First-principles data

formula; space group; case; method; remark; E_surf [J m⁻²]; observed
MgInBi; F-43m; (110) surface, 5.0 Å film; HSEsol; doubtful: it includes the strain energy of another functional's geometry; 0.53; -
GaRhYCa(010); Amm2, #38; 4.0 Å thick film; HSE12s; doubtful: it includes the strain energy of another functional's geometry; 0.90; -
Sr2ZnPAs; Cmc21; (110) surface, 16.3 Å film; optB88-vdW; doubtful: it includes the strain energy of another functional's geometry; 1.01; -
ZrLu2O5(001); Cmcm, #63; 10.7 Å thick film; HISS+SOC; doubtful: it includes the strain energy of another functional's geometry; 1.50; -
NiNbZrP(010); P21/m, #11; 8.9 Å thick film; r2SCAN; -; 2.41; -
Pt2NiCu5; R3m; (11-20) surface, 5.3 Å film; PBEsol; -; 2.09; -
Nb2Mg2O7(010); C2/m, #12; 4.4 Å thick film; optPBE-vdW; doubtful: it includes the strain energy of another functional's geometry; 0.88; -
GaIrTiMg(110); F-43m, #216; 15.3 Å thick film; GAM; doubtful: it includes the strain energy of another functional's geometry; 2.15; -
Sr2Au2Al; Fdd2; (100) surface, 10.8 Å film; HSE06; doubtful: it includes the strain energy of another functional's geometry; 0.66; -
SnBa2Te3(001); C2/c, #15; 18.1 Å thick film; PBEsol; -; 0.34; -
body-centered cubic vanadium(001); -; 7.4 Å thick film; r²SCAN+rVV10; doubtful: it includes the strain energy of another functional's geometry; 2.84; V (bcc, Im-3m): mean surface energy 2.5 J/m²
PdIr2Ti3(101); P4/mmm, #123; 11.1 Å thick film; LDA; doubtful: it includes the strain energy of another functional's geometry; 2.87; -
Mg2Ba3(110); P4/mmm, #123; 12.1 Å thick film; MACE-MPA-0 (machine-learned potential); -; 0.32; -
PtNi2Cu3; P-6m2; (11-20) surface, 6.4 Å film; r2SCAN; -; 1.93; -
MoNb7(100); I4/mmm, #139; 11.5 Å thick film; HSE06; doubtful: it includes the strain energy of another functional's geometry; 2.38; -
IrBaCsH6(110); F-43m, #216; 11.7 Å thick film; r2SCAN; -; 0.24; -
BiSn2Au6(001); C2/c, #15; 3.5 Å thick film; vdW-DF2; doubtful: it includes the strain energy of another functional's geometry; 0.36; -
Sn5PbTe6(010); C2/m, #12; 13.4 Å thick film; SCAN; doubtful: it includes the strain energy of another functional's geometry; 0.25; -
NiPdPtFe(11-20); R3m, #160; 8.0 Å thick film; PBEsol; -; 2.22; -
Cd2Sr(110); Imma, #74; 6.4 Å thick film; r2SCAN; -; 0.75; -
Pb3S2Se(100); Immm, #71; 10.5 Å thick film; WC; doubtful: it includes the strain energy of another functional's geometry; 0.54; -
ZnIr2Sc3(101); P4/mmm, #123; 12.1 Å thick film; r2SCAN; -; 2.15; -
ZnCu2SiS3Te(010); Cm, #8; 11.3 Å thick film; PBEsol; -; 0.49; -
Y2Pt2In3; C2/m; (001) surface, 13.6 Å film; HSE06; doubtful: it includes the strain energy of another functional's geometry; 1.09; -
Mg4Sr(001); I4/m, #87; 10.6 Å thick film; r2SCAN; -; 0.59; -
Li2CaAg2As2; R-3m; (10-11) surface, 3.7 Å film; r²SCAN+SOC; doubtful: it includes the strain energy of another functional's geometry; 0.97; -
CuRh5(010); C2/m, #12; 5.6 Å thick film; MACE-MPA-0 (machine-learned potential); -; 2.15; -
BaPtZn3; Cmc21; (010) surface, 6.0 Å film; PET-OMAD-S (machine-learned potential); -; 0.54; -
SrAu3Si2; C2/m; (100) surface, 21.9 Å film; HISS; doubtful: it includes the strain energy of another functional's geometry; 0.85; -
RhMo5Nb6(001); Immm, #71; 13.5 Å thick film; r2SCAN; -; 2.94; -
Bi3Pd2Sr2(100); C2/m, #12; 5.3 Å thick film; WC; doubtful: it includes the strain energy of another functional's geometry; 0.59; -
ordered Ga0.2Al0.8As0.2Sb0.8(100); Imm2, #44; 4.3 Å thick film; r2SCAN; -; 0.53; -